transition-state theory on r2SCAN+rVV10 run on clean TiN (100) facet, MoCl5 adsorbed on a full inhibitor layer of pivalic acid (bound by tBuCOOH → C5H9O2* + ½ H2; 3.9 per nm²), 10 Pa gas pressure, 1.78 nm² cell (remark: not checked against measurements; each molecule is taken to wait as the bound ion; the adsorbed precursor is ionized, so this holds only at about one per cell; the reference layer relaxed to a lower form; with estimated vibrations) finished: lg θ_eq for molecular adsorption at 400 °C, with no reactions considered = -1.7
transition-state theory on r2SCAN+rVV10 run on amorphous SiO2 with 4.1 OH per nm², benzotriazole adsorbed, 1.45 nm² cell, gas at 10 Pa (remark: not checked against measurements; one patch of a glass that a learned potential made; the slab has a lower form) finished: lg θ_eq for molecular adsorption at 250 °C, with no reactions considered = -1.5
transition-state theory on rev-vdW-DF2//r2SCAN+rVV10 run on clean W(110) surface, HfCl4 adsorbed on a full inhibitor layer of p-toluidine (bound by toluidine → C7H8N* + ½ H2; 2.0 per nm²), less one molecule per cell,, 10 Pa gas pressure, 1.48 nm² cell (remark: not checked against measurements; with estimated vibrations) finished: lg θ_eq for molecular adsorption at 250 °C, with no reactions considered = 0.0
transition-state theory on ωB97M-V//r2SCAN+rVV10 run on amorphous Si3N4 with 4.3 NH2 and 4.3 NH per nm², carrying the product of N-H* + RuCp2 → N-Ru(C5H5)* + CpH, H2 adsorbed, 10 Pa gas pressure, 1.16 nm² cell (remark: not checked against measurements; one patch of a glass that a learned potential made; the reference surface relaxed to a lower form; the slab has a lower form) finished: lg θ_eq for molecular adsorption at 250 °C, with no reactions considered = -8.0
transition-state theory on rev-vdW-DF2//r2SCAN+rVV10 run on clean Mo(110) surface, bis(ethylbenzene)molybdenum adsorbed on a full inhibitor layer of ethanol (bound by EtOH → C2H5O* + ½ H2; 5.9 per nm²), less one molecule per cell,, 10 Pa gas pressure, 1.54 nm² cell (remark: not checked against measurements; the reference layer relaxed to a lower form; with estimated vibrations) finished: lg θ_eq for molecular adsorption at 250 °C, with no reactions considered = -9.3
transition-state theory on r2SCAN+rVV10 run on clean Ru(0001) surface, trichloro(cyclopentadienyl)hafnium adsorbed on a full inhibitor layer of acetylacetone (enol) (bound by Hacac → C5H7O2* + ½ H2; 2.5 per nm²), less one molecule per cell,, 10 Pa gas pressure, 1.57 nm² cell (remark: not checked against measurements; with estimated vibrations) finished: lg θ_eq for molecular adsorption at 250 °C, with no reactions considered = -2.1
transition-state theory on rev-vdW-DF2//r2SCAN+rVV10 run on amorphous Al2O3 with 7.2 OH per nm², Mo(CO)6 adsorbed on a full inhibitor layer of benzotriazole (bound by benzotriazole + OH* → C6H4N3* + H2O; 3.6 per nm²), 1.11 nm² cell, gas at 10 Pa (remark: not checked against measurements; one patch of a glass that a learned potential made; the slab has a lower form; with estimated vibrations) finished: lg θ_eq for molecular adsorption at 250 °C, with no reactions considered = -8.7
transition-state theory on rev-vdW-DF2//r2SCAN+rVV10 run on amorphous HfO2 with 6.7 OH per 100 Å² of surface, trimethoxy(phenyl)silane adsorbed, 10 Pa gas pressure, 1.19 nm² cell (remark: not checked against measurements; includes a surface proton's move; one patch of a glass that a learned potential made) finished: lg θ_eq for molecular adsorption at 250 °C, with no reactions considered = -5.2
transition-state theory on r2SCAN+rVV10 run on clean Cu(111) surface, (cyclopentadienyl)tris(dimethylamido)hafnium adsorbed on a full inhibitor layer of hexanethiol (bound by HexSH → C6H13S* + ½ H2; 6.1 per nm²), 10 Pa gas pressure, 1.48 nm² cell (remark: not checked against measurements; with estimated vibrations) finished: lg θ_eq for molecular adsorption at 250 °C, with no reactions considered = -11.3
transition-state theory on rev-vdW-DF2//r2SCAN+rVV10 run on amorphous Ta2O5 with 4.7 OH per 100 Å² of surface, MoO2Cl2 adsorbed on a full inhibitor layer of butanethiol (bound by BuSH + OH* → C4H9S* + H2O; 3.1 per nm²), 10 Pa gas pressure, 1.27 nm² cell (remark: not checked against measurements; one patch of a glass that a learned potential made; the slab has a lower form; with estimated vibrations) finished: lg θ_eq for molecular adsorption at 400 °C, with no reactions considered = -9.2